Computed values

1. BaZn2Si2O7 in Cmcm, +3% shear strain between [100] and [001]: rigid-ion Morse (force field) (remark: doubtful: it relaxed to a cell whose proportions differ from the given one's by over 8%) E_strained − E_unstrained 2.154 meV per atom, τ 1.702 GPa
2. Pb4SSe2Te in C2/m, monoclinic, (001)-plane biaxial strain: -0.75%: GFN1-xTB (tight binding) E_strained − E_unstrained 1.350 meV per atom, average in-plane stress (tensile positive) -1.089 GPa